When an orthorhombic (Pca2_1) HfO2(001) ferroelectric capacitor with Ti-terminated TiN(111) electrodes at zero bias (8 cation planes thick, rock-salt TiN strained to fit the film, abrupt single-domain model, polarization counted from cubic fluorite, with 1 O removed for each outermost cation at its top interface) is calculated with TASK on r2SCAN+rVV10 geometries (remark: not checked against measurements; electrons in the film probably pin an interface's barrier; such voltages were far off in lab checks, mostly with the wrong sign), the top-minus-bottom electron barrier asymmetry at D = 0, expressed as a voltage is -0.50 V.
We ran PBEsol on r2SCAN+rVV10 geometries on a BaTiO3(001) thin-film capacitor (polar tetragonal P4mm phase) with VN(001) electrodes at zero bias (short circuit) (16 cation planes thick, ending in TiO2 below and BaO above, rock-salt VN strained to fit the film, abrupt single-domain model) (remark: not checked against measurements; carriers spilled into the film in r2SCAN+rVV10, so barriers and fields reflect a pinned band edge, not the interface; such voltages were far off in lab checks, mostly with the wrong sign) and found that its top-minus-bottom electron barrier asymmetry at D = 0, expressed as a voltage is -0.11 V.
When the Rh(001)/P4mm-PbTiO3(001)/Rh(001) junction in short circuit (16 cation planes thick, ending in TiO2 below and PbO above, fcc Rh strained to fit the film, abrupt single-domain model) is calculated with LDA on r2SCAN+rVV10 geometries (remark: not checked against measurements; carriers spilled into the film in r2SCAN+rVV10, so barriers and fields reflect a pinned band edge, not the interface; such voltages were far off in lab checks, mostly with the wrong sign), the top-minus-bottom electron barrier asymmetry at D = 0, expressed as a voltage is 0.66 V.
We ran TASK on r2SCAN+rVV10 geometries on an orthorhombic (Pca2_1) Hf0.5Zr0.5O2(001) ferroelectric capacitor with O-terminated IrO2(100) electrodes at zero bias (8 cation planes thick, ordered alloy, rutile IrO2 strained to fit the film, abrupt single-domain model, polarization counted from cubic fluorite, with 1/2 O added and 1/2 H added for each outermost cation at its top interface) (remark: not checked against measurements; sensitive to spin; such voltages were far off in lab checks, mostly with the wrong sign) and found that its top-minus-bottom electron barrier asymmetry at D = 0, expressed as a voltage is 1.63 V.
When a short-circuited Ru(0001)/ZrO2(111)/Ru(0001) capacitor with a polar Pca2_1 film (6 cation planes thick, hcp Ru strained to fit the film, abrupt single-domain model, polarization counted from cubic fluorite, with 1/2 O added for each outermost cation at its top interface) is calculated with PBEsol on r2SCAN+rVV10 geometries (remark: not checked against measurements; such voltages were far off in lab checks, mostly with the wrong sign), the top-minus-bottom electron barrier asymmetry at D = 0, expressed as a voltage is 0.29 V.
When a short-circuited metal-insulator-metal stack (metal: Pt(111), insulator: wurtzite AlN(0001)) (8 cation planes thick, fcc Pt strained to fit the film, abrupt single-domain model, with 2/3 N added for each outermost cation at its top interface) is calculated with PBEsol on r2SCAN+rVV10 geometries (remark: not checked against measurements; an electrode reconstructed; such voltages were far off in lab checks, mostly with the wrong sign), the top-minus-bottom electron barrier asymmetry at D = 0, expressed as a voltage is 0.05 V.
We ran TASK on r2SCAN+rVV10 geometries on a shorted capacitor of wurtzite Al0.67Sc0.33N (0001) on Mo(110) and under Ti-ended TiN(111) (8 cation planes thick, ordered alloy with zigzag chains of the rarer cation, bcc Mo and rock-salt TiN strained to fit the film, abrupt single-domain model) (remark: not checked against measurements; the top electrode is strained by up to 5.6%; such voltages were far off in lab checks, mostly with the wrong sign) and found that its top-minus-bottom electron barrier asymmetry at D = 0, expressed as a voltage is -0.09 V.
We ran LDA on r2SCAN+rVV10 geometries on a short-circuited metal-insulator-metal stack (metal: Mo(110), insulator: wurtzite Al0.67Sc0.33N(0001)) (8 cation planes thick, ordered alloy with zigzag chains of the rarer cation, bcc Mo strained to fit the film, single domain, with Ti in place of the metal of the electrode's first plane at its top interface) (remark: not checked against measurements; an interface reacted; such voltages were far off in lab checks, mostly with the wrong sign) and found that its top-minus-bottom electron barrier asymmetry at D = 0, expressed as a voltage is -0.49 V.
When an orthorhombic (Pca2_1) Hf0.5Zr0.5O2(001) ferroelectric capacitor with Ta-terminated TaN(111) electrodes at zero bias (8 cation planes thick, ordered alloy, rock-salt TaN strained to fit the film, abrupt single-domain model, polarization counted from cubic fluorite, with 1/2 O added for each outermost cation at its top interface) is calculated with r2SCAN+rVV10 (remark: not checked against measurements; an electrode reconstructed; such voltages were far off in lab checks, mostly with the wrong sign), the top-minus-bottom electron barrier asymmetry at D = 0, expressed as a voltage is -0.45 V.
When wurtzite Al0.67Sc0.33N(0001) sandwiched between short-circuited Ru(0001) electrodes (8 cation planes thick, ordered alloy with zigzag chains of the rarer cation, hcp Ru strained to fit the film, abrupt single-domain model, with 1/3 N added for each outermost cation at its top interface) is calculated with LDA on r2SCAN+rVV10 geometries (remark: not checked against measurements; such voltages were far off in lab checks, mostly with the wrong sign), the top-minus-bottom electron barrier asymmetry at D = 0, expressed as a voltage is 0.36 V.
We ran PBEsol on r2SCAN+rVV10 geometries on a shorted capacitor of polar (Pca21) Hf0.5Zr0.5O2 (001) between Mo(110) electrodes (8 cation planes thick, ordered alloy, bcc Mo strained to fit the film, abrupt single-domain model, polarization counted from cubic fluorite, with Sr in place of all the outermost cations and 1 O removed for each outermost cation at its top interface) (remark: not checked against measurements; such voltages were far off in lab checks, mostly with the wrong sign) and found that its top-minus-bottom electron barrier asymmetry at D = 0, expressed as a voltage is 0.69 V.
When a shorted capacitor of polar (Pca21) Hf0.5Zr0.5O2 (001) between W(110) electrodes (8 cation planes thick, ordered alloy, bcc W strained to fit the film, abrupt single-domain model, polarization counted from cubic fluorite, with Al in place of all the outermost cations and 1/2 O removed for each outermost cation at its top interface) is calculated with r2SCAN+rVV10 (remark: not checked against measurements; such voltages were far off in lab checks, mostly with the wrong sign), the top-minus-bottom electron barrier asymmetry at D = 0, expressed as a voltage is 0.26 V.